Simulation summary

According to HISS, fluorine substituting for oxygen in amorphous indium gallium zinc oxide (In:Ga:Zn = 1:1:4) (fourfold O site in the pristine host, with Ga at 1.84 Å, Zn at 1.99 and 2.25 Å, and In at 2.18 Å) (remark: a learned potential made the glass; not checked against measurements; one site in one model; in a larger cell the conduction band may take its electrons) has a transition level ε(+/-) measured down from the CBM of -0.20 eV.

At the ωB97M-V//ωB97X-D3(BJ) level, gaseous Ni(NMe2)⁺ (triplet, cation of: (dimethylamido)nickel) (remark: the singlet is spin-contaminated, so the true gap is probably about twice this) shows a ΔE(triplet → singlet) excluding zero-point energy of 0.08 eV.